[DFT-PBE] Ga3Al2InN3P3 in P31m, -1.5% biaxial strain in the (11-20) plane: volume = 16.0 Å³ per atom
[DFT-PBEsol] rhombohedral ZrTa4W3C8 in R3m, rhombohedral, -2.4% equibiaxial strain in (0001): volume = 10.6 Å³ per atom
[DFT (LDA)] InLiO in P4/mmm: volume = 12.7 Å³ per atom
[PET-OMAD-S (machine-learned potential)] LuScSi2S7 in C2, at 8 GPa: volume = 19.4 Å³ per atom